{"compound": "Al2B3P4As(11-20)", "space_group": "R3m", "system": "3.5 Å slab", "method": "PBEsol", "calculated bandgap energy [eV]": 0.80}
{"compound": "Rh5InAl4(1 1 0)", "space_group": "P4/mmm", "system": "8.4 Å slab", "method": "r²SCAN+D3(BJ)-ATM", "calculated bandgap energy [eV]": 0.00}
{"compound": "Pd3AuZn4", "space_group": "P4/mmm", "method": "HSE06", "calculated bandgap energy [eV]": 0.00}
{"compound": "Be2Si2AsP3", "space_group": "Pm", "method": "r2SCAN", "calculated bandgap energy [eV]": 0.22}
{"compound": "Ca2LaYGa4Ge4", "space_group": "C2/m", "method": "HSE06", "calculated bandgap energy [eV]": 0.00}
{"compound": "Zr8N2O3(1 1 0)", "space_group": "C2/m", "system": "16.4 Å slab", "method": "HSE06", "calculated bandgap energy [eV]": 0.00}
{"compound": "Ir3B2(0 1 0)", "space_group": "Fdd2", "system": "9.0 Å slab", "method": "BEEF-vdW", "calculated bandgap energy [eV]": 0.00}
{"compound": "Nb4AlC2P", "space_group": "P-6m2", "method": "HSE06", "calculated bandgap energy [eV]": 0.00}
{"compound": "TiMoS2SeTe", "space_group": "Pm", "method": "HSE06+D3(BJ)", "calculated bandgap energy [eV]": 0.00}
{"compound": "Sr2P2O7 (strontium diphosphate)", "space_group": "C2/m", "method": "DD-r²SCANH", "calculated bandgap energy [eV]": 8.84}
{"compound": "Mg4Sc5Rh", "space_group": "P4/mmm", "method": "HSE06", "calculated bandgap energy [eV]": 0.00}
{"compound": "Rb2TiCl4Br2(1 0 1)", "space_group": "I4/mmm", "system": "11.7 Å slab", "method": "r2SCAN", "calculated bandgap energy [eV]": 2.14}